Relaxed structures from a DFT study of interstitial O near the interface of Hf0.5Zr0.5O2/SiO2 on Si(001)

They can include metastable forms and reference structures, such as a clean host or a free molecule. Learned potentials proposed many of the starting structures, and made any amorphous part.

A periodic cell (H4Hf17O131Si122Zr16), relaxed in r2SCAN:
290
Lattice="10.8885 0 0 0 10.8885 0 1.0861 -0.355 38.0228" pbc="T T T"
Si 3.908 9.476 0.247
O 2.829 2.745 0.332
O 8.28 8.187 0.318
Si 1.565 1.732 0.405
Si 3.97 3.884 0.408
Si 9.435 9.327 0.368
Si 7.193 6.976 0.454
Si 7.462 1.833 0.568
Si 9.137 3.592 0.604
Si 2.785 0.07 1.639
Si 0.29 8.048 1.558
Si 5.452 8.16 1.554
Si 8.379 0.05 1.797
Si 10.912 2.719 1.843
Si 5.633 2.786 1.774
Si 2.911 5.42 1.849
Si 8.261 5.39 1.807
Si 4.213 1.365 3.025
Si 9.75 6.762 3
Si 1.518 9.503 2.994
Si 6.872 9.525 2.969
Si 1.439 4.115 3.113
Si 4.247 6.846 3.097
Si 9.717 1.3 3.24
Si 6.911 4.116 3.209
Si 8.314 8.159 4.32
Si 5.568 -0.004 4.405
Si 2.877 2.72 4.42
Si 2.872 8.206 4.434
Si 8.314 2.717 4.505
Si 0.138 5.469 4.495
Si 5.57 5.475 4.526
Si 0.203 10.802 4.486
Si 1.535 1.347 5.807
Si 6.925 1.348 5.793
Si 4.191 4.09 5.814
Si 9.676 4.091 5.846
Si 1.518 6.837 5.798
Si 6.992 6.842 5.801
Si 4.237 9.545 5.814
Si 9.654 9.482 5.774
Si 8.313 -0.011 7.127
Si 2.895 0.018 7.195
Si 5.583 2.725 7.15
Si 11.056 2.715 7.171
Si 2.858 5.472 7.163
Si 8.32 5.458 7.191
Si 5.621 8.19 7.168
Si 11.023 8.155 7.163
Si 9.664 1.349 8.5
Si 4.262 1.384 8.548
Si 1.519 4.108 8.521
Si 6.941 4.078 8.52
Si 4.25 6.804 8.516
Si 1.505 9.521 8.512
Si 6.986 9.546 8.531
Si 9.689 6.81 8.557
Si 5.651 0.029 9.891
Si 11.008 -0.026 9.857
Si 8.301 2.705 9.873
Si 2.913 2.786 9.872
Si 5.6 5.442 9.89
Si 11.049 5.442 9.905
Si 2.901 8.179 9.871
Si 8.326 8.179 9.91
Si 1.519 1.375 11.098
Si 9.642 4.079 11.22
Si 1.543 6.82 11.239
Si 6.948 6.811 11.248
Si 4.309 9.534 11.214
Si 6.986 1.36 11.313
Si 4.277 4.104 11.308
Si 9.665 9.537 11.299
Si 2.928 0.083 12.426
Si 11.024 2.655 12.462
Si 2.927 5.52 12.632
Si 8.3 5.456 12.604
Si 11.076 8.176 12.606
Si 8.294 -0.033 12.726
Si 5.644 2.732 12.69
Si 5.643 8.184 12.652
Si 1.499 4.041 13.735
Si 1.637 9.607 13.777
Si 4.247 1.307 13.951
Si 9.755 1.323 13.961
Si 9.702 6.812 13.951
Si 6.982 4.117 14.069
Si 4.224 6.92 14.072
Si 6.971 9.482 14.179
Si 2.605 2.523 15.092
Si 10.913 5.188 15.097
Si 0.534 0.188 15.203
Si 8.704 2.966 15.228
Si 3.256 8.775 15.247
Si 5.821 5.771 15.346
Si 5.067 10.403 15.267
Si 8.222 7.85 15.484
O 1.539 1.404 15.627
O 9.82 4.089 15.695
O 7.036 6.772 15.779
H 0.826 5.827 16.163
O 3.063 3.335 16.418
O 8.172 2.186 16.556
O 11.193 10.257 16.603
H 5.343 -0.046 16.664
O 5.078 5.434 16.749
O 2.477 8.654 16.709
O 8.908 8.111 16.954
Si 1.283 9.37 17.576
O 6.488 3.6 17.881
Si 7.856 2.747 18.049
Si 2.594 3.388 17.973
O 10.021 5.925 17.976
O 1.069 3.989 18.056
Si 5.311 4.677 18.156
Si 9.78 7.515 18.206
O 11.224 8.245 18.238
O 9.236 3.488 18.516
O 2.675 1.9 18.568
Si 10.511 4.517 18.648
O 3.829 4.213 18.657
O 1.981 10.265 18.721
O 7.416 1.556 19.016
O 5.949 5.611 19.307
Si 2.089 0.77 19.556
O 9 7.769 19.624
O 0.59 1.279 19.922
O 6.663 10.113 20.012
O 10.779 4.792 20.203
Si 7.536 0.581 20.293
O 9.138 0.295 20.423
Si 6.432 5.25 20.821
O 2.974 0.607 20.888
Si 10.394 1.054 21.077
O 7.884 4.597 21.052
Si 9.247 8.049 21.215
Hf 6.032 8.846 21.37
O 5.348 4.198 21.452
O 6.434 6.729 21.504
O 10.463 8.983 21.507
O 7.114 1.241 21.692
O 3.317 5.788 21.686
Zr 9.779 4.511 21.837
O 10.064 2.452 21.895
O 4.171 8.27 21.879
O 9.387 6.647 22.071
O 7.928 8.652 22.057
O 2.927 3.165 22.181
Si 3.955 4.396 22.214
O 1.584 7.685 22.199
O 11.008 0.296 22.373
Si 3.066 7.211 22.402
O 5.411 10.332 22.626
Hf 3.219 1.063 22.806
Zr 0.721 9.245 23.142
O 11.374 4.832 23.155
O 2.606 9.995 23.296
Zr 7.663 6.703 23.368
Hf 6.634 0.878 23.592
O 4.955 1.984 23.615
O 1.643 1.833 23.732
O 6.53 5.07 23.797
O 3.9 4.633 23.869
O 8.931 4.914 23.946
Hf 10.487 1.563 23.989
O 8.471 1.991 24.019
O 5.932 7.677 24.043
O 3.406 7.24 24.074
Hf 1.913 3.845 24.19
Zr 4.462 9.247 24.186
O 11.552 7.858 24.731
Zr 10.512 6.041 24.789
O 8.834 7.506 24.813
O 10.702 10.651 24.794
O 6.314 10.17 24.937
Zr 7.575 3.65 25.025
Hf 5.102 5.968 24.981
O 3.769 0.34 25.098
O 11.054 3.116 25.277
O 1.478 5.494 25.5
O 6.642 1.708 25.572
Zr 4.603 2.232 25.779
O 2.762 3.033 25.92
O 5.66 4.067 25.901
Hf 2.215 7.338 26.084
O 3.775 8.785 26.108
O 6.806 6.299 26.288
O 3.854 6.072 26.539
O 8.712 9.774 26.575
O 9.87 6.023 26.667
Hf 8.402 7.608 26.821
Zr 6.888 10.632 26.823
O 1.539 0.81 26.898
O 8.085 3.775 26.919
Hf 10.609 10.469 26.852
O 1.335 9.134 26.961
Zr 3.078 10.476 27.015
O 10.011 1.505 27.089
Hf 0.978 2.744 27.185
O 4.809 0.856 27.365
O 6.666 8.759 27.628
Zr 6.576 4.943 27.87
O 1.972 6.885 28.124
O 10.023 7.924 28.147
O 7.387 1.17 28.189
O 4.975 3.639 28.342
O 10.455 3.967 28.279
O 2.303 3.76 28.355
Hf 8.966 2.539 28.462
Zr 3.428 5.464 28.523
O 8.054 6.24 28.581
Hf 9.989 5.888 28.868
O 5.301 6.382 28.892
O 10.659 10.342 28.929
O 2.8 9.76 29.018
Zr 0.864 8.519 29.119
Zr 5.69 1.914 29.159
O 0.916 1.862 29.382
O 7.368 3.527 29.415
Hf 6.004 8.235 29.47
O 5.588 10.435 29.62
O 3.789 1.491 29.84
Hf 2.372 2.915 30.231
O 9.29 1.882 30.342
O 11.118 6.906 30.252
O 3.041 5.037 30.409
O 7.504 8.06 30.63
Hf 3.844 10.402 30.557
Zr 10.885 0.482 30.685
O 9.522 4.727 30.854
O 4.588 8.477 30.887
O 11.676 9.34 31.034
O 5.877 2.501 31.159
Zr 7.909 3.268 31.488
O 1.067 3.752 31.598
O 1.926 0.864 31.657
Si 10.614 4.537 32.027
O 3.467 3.234 32.111
Si 7.746 8.302 32.217
O 2.442 7.223 32.304
O 9.859 0.08 32.41
Si 4.846 2.469 32.419
O 7.025 4.801 32.354
Hf 11.233 7.865 32.357
O 4.357 0.902 32.547
Zr 2.6 5.188 32.464
O 7.449 9.873 32.507
O 9.243 7.859 32.554
O 7.794 1.683 32.662
O 4.721 5.923 32.67
O 3.18 9.748 32.692
O 11.288 5.803 32.767
Hf 4.213 7.919 32.851
Si 8.374 0.23 33.033
Si 2.816 0.413 32.956
O 6.494 7.499 32.995
O 9.893 3.577 33.159
Si 6.325 5.797 33.429
O 5.491 3.024 33.737
O 11.54 8.634 34.202
O 2.314 0.88 34.381
O 2.76 5.218 34.447
O 7.666 5.912 34.468
O 8.193 0.152 34.662
Si 10.269 3.439 34.779
O 4.185 7.482 34.822
O 5.35 5.106 34.931
O 11.824 2.98 35.057
Si 3.919 5.954 35.282
O 9.235 2.398 35.401
Si 5.333 3.29 35.38
O 9.948 4.875 35.43
Si 2.263 2.092 35.474
O 3.713 2.808 35.514
O 9.696 7.4 35.547
Si 7.972 1.412 35.647
Si 8.816 6.044 35.554
O 6.556 2.166 35.662
Si 11.1 8.202 35.676
O 1.411 7.327 36.386
O 10.866 9.368 36.841
O 2.024 1.341 36.913
O 3.501 5.935 36.884
O 5.516 3.907 36.966
O 8.066 5.967 37.012
O 8.167 0.825 37.155
H 5.779 9.751 37.179
H 10.777 3.637 37.322
Si 2.603 7.177 37.475
O 3.666 8.4 37.607

A periodic cell (H4Hf17O131Si122Zr16, charge -1, net moment 1 μB), relaxed in r2SCAN:
290
Lattice="10.8885 0 0 0 10.8885 0 1.0861 -0.355 38.0228" pbc="T T T"
O 2.81 2.675 0.19
Si 3.967 3.818 0.276
O 8.364 8.219 0.313
Si 4.104 9.56 0.323
Si 1.591 1.622 0.437
Si 9.538 9.35 0.384
Si 7.315 6.983 0.473
Si 7.53 1.79 0.594
Si 9.218 3.534 0.633
Si 0.405 8.093 1.469
Si 5.558 8.132 1.579
Si 2.888 0.069 1.71
Si 5.671 2.791 1.658
Si 2.939 5.418 1.689
Si 8.466 0.03 1.809
Si 8.375 5.378 1.802
Si 0.107 2.68 1.875
Si 4.317 1.394 3.034
Si 4.307 6.764 3.035
Si 9.89 6.765 2.955
Si 1.598 9.477 3.002
Si 6.973 9.499 2.984
Si 1.571 4.088 3.074
Si 6.965 4.096 3.149
Si 9.792 1.269 3.261
Si 8.427 8.131 4.3
Si 5.653 -0.018 4.39
Si 2.949 2.715 4.417
Si 0.248 5.444 4.443
Si 2.958 8.146 4.391
Si 8.365 2.699 4.472
Si 5.643 5.457 4.485
Si 0.287 10.776 4.494
Si 1.625 1.323 5.801
Si 7.002 1.327 5.789
Si 4.276 4.077 5.804
Si 9.754 4.076 5.796
Si 1.6 6.806 5.783
Si 7.081 6.808 5.765
Si 4.31 9.509 5.777
Si 9.737 9.455 5.776
Si 8.389 -0.035 7.117
Si 0.236 2.695 7.139
Si 5.652 2.703 7.137
Si 5.702 8.162 7.133
Si 2.97 -0.021 7.176
Si 2.937 5.449 7.152
Si 8.401 5.431 7.163
Si 0.216 8.121 7.151
Si 9.739 1.331 8.485
Si 4.33 1.356 8.531
Si 1.585 4.084 8.502
Si 7.017 4.054 8.501
Si 4.326 6.788 8.499
Si 9.758 6.781 8.543
Si 1.578 9.492 8.502
Si 7.053 9.519 8.514
Si 11.077 -0.05 9.842
Si 5.714 0.003 9.876
Si 8.368 2.68 9.859
Si 2.973 2.756 9.856
Si 5.669 5.418 9.872
Si 11.114 5.414 9.893
Si 2.97 8.153 9.861
Si 8.39 8.151 9.894
Si 1.578 1.352 11.094
Si 9.702 4.055 11.211
Si 1.605 6.793 11.226
Si 7.008 6.787 11.239
Si 4.367 9.517 11.205
Si 7.047 1.337 11.299
Si 4.337 4.082 11.29
Si 9.728 9.512 11.285
Si 2.983 0.06 12.426
Si 11.078 2.63 12.458
Si 8.354 5.428 12.597
Si 2.983 5.495 12.623
Si 11.134 8.147 12.595
Si 5.694 8.163 12.637
Si 8.351 -0.058 12.712
Si 5.701 2.708 12.678
Si 1.55 4.02 13.733
Si 1.684 9.583 13.777
Si 4.3 1.292 13.949
Si 9.752 6.787 13.943
Si 9.799 1.302 13.96
Si 7.029 4.095 14.067
Si 4.269 6.91 14.063
Si 7.019 9.46 14.162
Si 2.649 2.499 15.091
Si 10.956 5.161 15.095
Si 0.575 0.164 15.196
Si 8.744 2.939 15.237
Si 5.861 5.758 15.332
Si 3.301 8.765 15.257
Si 5.121 10.384 15.259
Si 8.263 7.829 15.466
O 1.588 1.373 15.62
O 9.866 4.061 15.703
O 7.083 6.748 15.782
H 0.865 5.798 16.166
O 3.079 3.3 16.435
O 8.21 2.163 16.573
O 11.231 10.248 16.607
H 5.405 -0.069 16.657
O 5.088 5.434 16.727
O 2.529 8.67 16.731
O 8.949 8.111 16.934
Si 1.319 9.372 17.589
O 6.494 3.598 17.834
Si 2.6 3.374 17.984
O 10.041 5.926 17.976
Si 7.857 2.746 18.051
O 1.075 3.979 18.067
Si 5.318 4.67 18.13
Si 9.807 7.519 18.196
O 11.256 8.238 18.239
O 9.23 3.499 18.529
O 2.672 1.903 18.619
O 3.838 4.212 18.647
Si 10.516 4.515 18.649
O 1.986 10.27 18.754
O 7.384 1.596 19.055
O 5.959 5.594 19.286
Si 2.076 0.772 19.603
O 9.008 7.783 19.602
O 11.453 1.274 19.941
O 6.61 10.147 20.032
O 10.771 4.793 20.208
Si 7.492 0.608 20.327
O 9.096 0.319 20.436
Si 6.39 5.263 20.819
O 2.938 0.621 20.95
Si 10.357 1.068 21.09
O 7.843 4.622 21.091
Si 9.217 8.069 21.196
O 5.287 4.228 21.446
Hf 5.976 8.875 21.386
O 6.375 6.755 21.473
O 10.418 9.017 21.506
O 7.072 1.24 21.737
O 3.252 5.814 21.66
Zr 9.761 4.536 21.838
O 4.107 8.298 21.834
O 10.022 2.469 21.907
O 7.89 8.658 22.032
O 9.356 6.667 22.052
O 2.87 3.192 22.205
Si 3.893 4.43 22.211
O 1.532 7.725 22.182
O 10.959 0.314 22.392
Si 3.011 7.241 22.375
O 5.347 10.352 22.654
Hf 3.19 1.107 22.875
Zr 0.666 9.262 23.149
O 11.323 4.866 23.18
Zr 7.617 6.722 23.323
O 2.551 10.018 23.35
Hf 6.54 0.891 23.641
O 4.915 2.03 23.636
O 1.574 1.861 23.753
O 6.477 5.118 23.772
O 3.829 4.697 23.855
O 8.875 4.916 23.936
Hf 10.422 1.582 23.997
O 8.394 1.998 24.037
O 5.878 7.711 23.999
O 3.344 7.272 24.051
Hf 1.874 3.859 24.208
Zr 4.402 9.274 24.205
O 11.467 7.835 24.715
O 10.613 -0.221 24.801
Zr 10.425 6.02 24.837
O 8.753 7.496 24.812
Zr 7.511 3.653 24.976
Hf 5.038 6.018 24.958
O 6.231 10.166 24.995
O 3.724 0.402 25.142
O 10.975 3.146 25.282
O 6.556 1.706 25.626
O 1.389 5.494 25.558
O 5.617 4.106 25.819
O 2.709 3.048 25.91
Zr 4.572 2.266 26.024
Hf 2.13 7.356 26.068
O 3.684 8.782 26.093
O 6.68 6.329 26.315
O 3.777 6.085 26.525
O 8.606 9.755 26.608
O 9.715 6.036 26.711
Hf 8.301 7.618 26.808
Zr 6.756 -0.249 26.904
O 1.447 0.83 26.899
O 8.033 3.77 26.885
O 1.21 9.135 26.95
Hf 10.494 10.498 26.86
Zr 2.976 10.467 26.995
O 9.932 1.541 27.106
Hf 0.885 2.751 27.19
O 4.774 0.66 27.457
Zr 6.444 4.786 27.767
O 6.561 8.742 27.774
O 4.959 3.3 28.021
O 1.868 6.908 28.108
O 7.364 1.198 28.174
O 9.874 7.914 28.202
O 2.272 3.668 28.339
O 10.362 4.029 28.329
Hf 8.9 2.557 28.509
Zr 3.22 5.434 28.479
O 7.811 6.291 28.632
O 5.176 6.024 28.922
O 10.574 10.357 28.917
Hf 9.807 5.916 28.957
O 2.775 9.756 28.968
Zr 11.638 8.527 29.121
Zr 5.694 1.851 29.332
O 11.672 1.897 29.384
O 7.266 3.541 29.445
Hf 6.177 7.717 29.426
O 5.723 -0.086 29.9
O 3.711 1.535 29.902
O 11.014 6.91 30.247
Hf 2.253 2.917 30.301
O 2.84 4.992 30.349
O 9.178 1.924 30.396
Hf 3.908 10.4 30.445
O 4.742 8.455 30.623
Zr 10.822 0.501 30.691
O 7.612 8.005 30.675
O 9.413 4.778 30.946
O 11.578 9.379 31.011
O 5.783 2.654 31.307
Zr 7.838 3.293 31.575
O 0.95 3.779 31.639
O 1.81 0.971 31.693
Si 10.534 4.583 32.111
O 3.373 3.31 32.165
O 2.316 7.326 32.207
Si 7.766 8.353 32.237
O 4.46 5.986 32.305
O 9.793 0.115 32.384
Hf 11.217 7.934 32.408
O 3.24 9.813 32.375
O 7.021 4.838 32.518
Zr 2.57 5.275 32.474
O 7.372 9.906 32.488
Si 4.744 2.595 32.566
Hf 4.207 7.869 32.609
O 7.704 1.692 32.749
O 9.245 7.991 32.675
O 4.26 1.049 32.795
O 11.2 5.862 32.835
Si 2.753 0.389 32.903
Si 8.324 0.232 33.029
O 6.571 7.479 33.021
O 9.814 3.578 33.221
Si 6.745 5.929 33.67
O 5.379 3.171 33.934
O 11.59 8.765 34.194
O 2.102 0.495 34.361
O 2.994 5.224 34.44
O 8.169 5.98 34.43
O 4.047 7.704 34.58
O 8.307 0.053 34.66
Si 10.159 3.296 34.83
O 5.638 5.711 34.83
O 11.622 2.579 35.099
Si 4.094 6.18 35.147
O 8.869 2.502 35.384
Si 2.051 1.66 35.498
O 3.54 2.314 35.461
Si 5.135 2.675 35.457
O 10.169 4.732 35.561
Si 7.892 1.228 35.673
O 6.283 1.525 35.65
Si 9.155 5.999 35.669
O 10.051 7.312 35.674
Si 11.312 8.315 35.701
O 1.704 7.54 36.328
O 5.412 3.696 36.71
O 3.78 6.139 36.776
O 10.955 9.441 36.858
O 1.93 1.034 36.999
O 8.241 5.949 37.02
O 8.246 0.757 37.174
H 10.873 3.505 37.339
H 6.029 9.901 37.339
Si 2.85 7.313 37.444
O 3.892 8.552 37.579

A periodic cell (H4Hf17O131Si122Zr16, charge -2), relaxed in r2SCAN:
290
Lattice="10.8885 0 0 0 10.8885 0 1.0861 -0.355 38.0228" pbc="T T T"
O 2.995 8.2 0.009
O 8.321 8.094 0.249
Si 9.481 9.232 0.31
Si 1.578 1.69 0.446
Si 7.195 6.929 0.406
Si 2.011 6.952 0.377
Si 4.083 9.336 0.449
O 2.847 2.682 0.471
Si 7.467 1.771 0.551
Si 9.153 3.528 0.618
Si 4.048 3.763 0.623
Si 0.241 8.061 1.567
Si 2.799 -0.014 1.653
Si 8.446 -0.017 1.712
Si 5.626 8.121 1.729
Si 5.704 2.663 1.842
Si 8.262 5.341 1.78
Si 10.936 2.693 1.875
Si 2.976 5.429 1.858
Si 9.748 6.73 3.01
Si 1.511 9.46 3.032
Si 7.008 9.514 3.049
Si 4.241 1.272 3.068
Si 1.494 4.092 3.129
Si 9.732 1.245 3.225
Si 6.947 4.069 3.233
Si 4.328 6.788 3.182
Si 2.895 2.682 4.42
Si 8.381 8.118 4.383
Si 2.901 8.158 4.445
Si 5.61 10.824 4.443
Si 8.348 2.668 4.509
Si 0.16 5.431 4.487
Si 0.225 10.783 4.51
Si 5.627 5.431 4.576
Si 1.574 1.318 5.825
Si 6.958 1.311 5.818
Si 4.227 4.035 5.833
Si 1.542 6.792 5.81
Si 7.041 6.798 5.843
Si 9.71 9.448 5.821
Si 4.267 9.488 5.839
Si 9.715 4.045 5.852
Si 8.345 -0.049 7.149
Si 2.928 -0.02 7.207
Si 5.614 2.686 7.172
Si 11.092 2.68 7.187
Si 2.888 5.426 7.17
Si 8.367 5.412 7.214
Si 5.649 8.139 7.196
Si 11.074 8.115 7.193
Si 9.697 1.315 8.518
Si 6.973 4.041 8.538
Si 1.55 4.073 8.541
Si 4.273 6.759 8.536
Si 1.547 9.486 8.536
Si 4.292 1.347 8.567
Si 9.727 6.771 8.58
Si 7.013 9.509 8.55
Si 11.041 -0.06 9.872
Si 5.678 -0.005 9.909
Si 8.331 2.67 9.889
Si 2.943 2.751 9.89
Si 5.628 5.403 9.907
Si 11.083 5.407 9.928
Si 2.934 8.143 9.892
Si 8.356 8.143 9.925
Si 1.545 1.344 11.119
Si 9.667 4.047 11.236
Si 4.334 9.506 11.232
Si 7.012 1.329 11.329
Si 4.304 4.072 11.326
Si 1.571 6.789 11.259
Si 6.972 6.779 11.263
Si 9.694 9.504 11.314
Si 2.952 0.052 12.449
Si 11.047 2.624 12.479
Si 8.322 5.424 12.617
Si 2.954 5.492 12.649
Si 11.103 8.146 12.624
Si 8.32 -0.063 12.739
Si 5.671 2.701 12.708
Si 5.665 8.159 12.662
Si 1.52 4.015 13.75
Si 1.655 9.581 13.805
Si 4.27 1.283 13.972
Si 9.772 1.299 13.981
Si 9.72 6.784 13.963
Si 7 4.095 14.087
Si 4.241 6.908 14.084
Si 6.99 9.457 14.187
Si 2.624 2.5 15.107
Si 10.932 5.163 15.109
Si 0.55 0.167 15.222
Si 8.72 2.944 15.246
Si 5.835 5.761 15.348
Si 3.275 8.761 15.278
Si 5.093 10.38 15.284
Si 8.236 7.828 15.485
O 1.56 1.38 15.644
O 9.843 4.062 15.714
O 7.058 6.746 15.806
H 0.847 5.803 16.172
O 3.069 3.313 16.437
O 8.184 2.173 16.581
O 11.21 10.252 16.631
H 5.374 -0.074 16.682
O 5.053 5.442 16.738
O 2.506 8.666 16.752
O 8.929 8.119 16.946
Si 1.3 9.374 17.611
O 6.495 3.637 17.846
Si 2.591 3.382 17.988
O 10.02 5.93 17.967
Si 7.847 2.766 18.058
O 1.067 3.988 18.066
Si 5.303 4.692 18.145
Si 9.787 7.521 18.206
O 11.238 8.238 18.254
O 9.23 3.5 18.531
O 2.667 1.903 18.602
O 3.829 4.215 18.659
Si 10.509 4.527 18.653
O 1.973 10.275 18.767
O 7.358 1.607 19.039
O 5.938 5.637 19.284
Si 2.075 0.785 19.605
O 8.989 7.785 19.608
O 0.569 1.298 19.941
O 6.624 10.154 20.02
O 10.774 4.824 20.201
Si 7.497 0.621 20.309
O 9.103 0.349 20.401
Si 6.404 5.303 20.809
O 2.947 0.643 20.941
O 7.856 4.65 21.044
Si 10.352 1.097 21.083
Si 9.226 8.093 21.198
O 5.309 4.26 21.436
Hf 5.99 8.904 21.397
O 6.405 6.791 21.465
O 10.436 9.041 21.465
O 3.269 5.839 21.644
O 7.085 1.268 21.711
Zr 9.757 4.553 21.835
O 4.121 8.319 21.791
O 10.021 2.5 21.887
O 7.911 8.695 22.041
O 9.372 6.697 22.061
O 1.547 7.753 22.149
O 2.899 3.216 22.19
Si 3.916 4.46 22.202
O 10.933 0.339 22.389
Si 3.025 7.271 22.351
O 5.325 10.41 22.623
Hf 3.221 1.131 22.867
O 11.342 4.865 23.146
Zr 0.68 9.295 23.121
Zr 7.636 6.763 23.342
O 2.564 10.042 23.322
Hf 6.557 0.936 23.616
O 4.935 2.079 23.629
O 1.595 1.876 23.726
O 3.85 4.733 23.842
O 6.487 5.151 23.752
O 8.888 4.939 23.912
Hf 10.443 1.609 24.015
O 8.418 2.029 24.019
O 3.36 7.315 24.025
O 5.888 7.749 23.977
Hf 1.897 3.881 24.19
Zr 4.408 9.316 24.189
O 11.489 7.877 24.673
O 10.661 -0.203 24.783
Zr 10.456 6.055 24.786
O 8.777 7.513 24.818
O 6.278 10.194 24.911
Zr 7.508 3.693 24.967
Hf 5.06 6.046 24.954
O 3.753 0.413 25.11
O 11.031 3.175 25.277
O 1.437 5.537 25.483
O 6.583 1.742 25.601
O 5.614 4.146 25.832
O 2.742 3.073 25.903
Zr 4.614 2.308 26.017
Hf 2.149 7.389 26.022
O 3.724 8.808 26.083
O 6.737 6.33 26.274
O 3.789 6.126 26.5
O 8.659 9.755 26.551
O 9.84 6.049 26.663
O 8.047 3.8 26.844
Hf 8.327 7.613 26.841
Hf 10.531 10.498 26.84
Zr 6.817 10.595 26.82
O 1.5 0.851 26.896
O 1.255 9.165 26.902
O 9.978 1.545 27.022
Zr 3.016 10.492 26.996
Hf 0.961 2.784 27.19
O 4.82 0.676 27.404
O 6.586 8.755 27.663
Zr 6.5 4.891 27.823
O 5.037 3.281 28.056
O 1.873 6.948 28.07
O 9.93 7.953 28.149
O 7.398 1.085 28.19
O 2.33 3.802 28.334
O 10.422 3.978 28.253
Hf 8.905 2.541 28.402
Zr 3.294 5.582 28.498
O 8.002 6.196 28.547
O 5.237 6.29 28.846
Hf 9.938 5.902 28.859
O 10.611 10.404 28.9
O 2.722 9.752 28.962
Zr 11.669 8.579 29.089
Zr 5.69 1.717 29.23
O 7.32 3.537 29.343
O 0.956 1.921 29.39
Hf 5.842 8.219 29.517
O 5.488 10.41 29.731
O 3.757 1.47 29.857
Hf 2.415 2.983 30.25
O 11.073 6.966 30.207
O 9.286 1.898 30.251
O 3.034 5.111 30.375
O 7.336 8.096 30.648
Hf 3.667 10.333 30.591
Zr 10.911 0.58 30.679
O 9.547 4.757 30.821
O 4.37 8.405 30.854
O 11.68 9.428 30.992
O 5.877 2.476 31.143
Zr 7.897 3.405 31.408
O 1.092 3.832 31.594
O 2.035 0.896 31.661
Si 10.624 4.592 32.027
O 3.515 3.349 32.062
O 7.714 10.235 32.127
O 6.947 4.87 32.21
Si 7.642 8.604 32.182
O 2.431 7.3 32.338
Hf 11.138 7.941 32.302
Si 4.879 2.59 32.429
O 9.145 8.049 32.446
O 10.048 0.444 32.496
Zr 2.604 5.33 32.491
O 7.874 1.935 32.694
O 11.221 5.913 32.712
O 3.278 9.859 32.727
O 4.407 1.099 32.847
O 4.751 5.978 32.899
Si 2.876 0.515 33.034
Si 8.498 0.48 32.974
Hf 4.295 7.982 33.071
O 6.306 8.284 33.064
O 9.932 3.66 33.176
O 5.565 3.409 33.619
Si 6.105 5.195 33.631
O 11.312 8.831 34.071
O 7.539 5.908 34.294
O 2.21 0.959 34.4
O 2.461 5.279 34.456
O 8.176 0.26 34.573
Si 10.221 3.535 34.812
O 3.595 7.628 34.925
O 11.757 3.042 35.162
O 5.472 5.012 35.172
O 9.139 2.513 35.401
O 9.834 4.983 35.41
Si 8.632 6.107 35.446
O 9.421 7.525 35.372
Si 2.23 2.161 35.51
O 6.437 2.183 35.511
O 3.701 2.848 35.475
Si 2.586 6.492 35.512
Si 10.894 8.21 35.488
Si 7.889 1.493 35.593
Si 5.29 3.425 35.555
O 1.119 7.109 35.876
O 10.877 9.262 36.773
O 2.054 1.387 36.947
O 7.933 6.031 36.942
O 2.939 5.834 36.982
O 8.067 0.901 37.106
O 5.558 3.766 37.173
H 10.781 3.591 37.336
H 5.804 9.569 37.265
